Calculated properties

## Mn7Ni in Pmmm
r2SCAN results
remark: doubtful
magnetic moment: 0.33 μB/atom

## Mo4Rh8Co3Ni in Cm, +2% biaxial strain in the (010) plane
vdW-DF-C09 results
remark: doubtful: the run may have ended in a false, metastable or unconverged electronic or spin state
magnetic moment: 0.04 μB/atom